α-cristobalite SiO2(101) with 4.9 single silanols per nm², loss peak (mostly the O-H stretch of OH bonded to Y) in the infrared difference spectrum (after less before, reacting groups only, field normal to the surface, 20 cm-1 line width) of the step Y-O-H* + HfCl4 → Y-O-HfCl3* + HCl (earlier: YCp3 binds at O-H and loses Cp as CpH, then H2O replaces the grafted group's Cp with OH, releasing CpH (twice)), 1.6 nm² cell
functional: r2SCAN+rVV10
remark: such values missed their lab check in r2SCAN+rVV10; one OH had gained or lost an atom beforehand, which the equation doesn't show; noisy force constants; the product may have lower forms
ν̃_harm: 3922 cm⁻¹